band alignment in G0W0 (on r2SCAN's bands) gives the pyroxene-type GaBiO₃(010) surface (remark: about 1.7 eV more on a face of like energy) an ionization energy (G0W0) of 5.87 eV, an E_vac − E_CBM (G_0W_0) of 2.39 eV and a hole driving force for water oxidation (G0W0, pH 7) of 0.62 eV. band alignment in G0W0 (on r2SCAN's bands) predicts that the Be₂CdTe₃(010) surface (Fdd2) has an ionization energy (G0W0) of 6.27 eV and a depth of the G0W0 conduction band minimum below the vacuum level at the most stable surface of 3.17 eV. band alignment in G0W0 (on r2SCAN's bands) gives the Sr₄Ba₃O₇(011̄14) surface (R3̄m) (atoms: as cut) an ionization energy (G0W0) of 5.46 eV and an E_vac − E_CBM (G_0W_0) of 0.78 eV. band alignment in G0W0 (on r2SCAN's bands) predicts that the LiC₅O₄NH₈(001) surface (P1) (remark: from the mean of two unlike faces) has an ionization energy (G0W0) of 8.21 eV and a depth of the G0W0 conduction band minimum below the vacuum level at the most stable surface of -0.65 eV.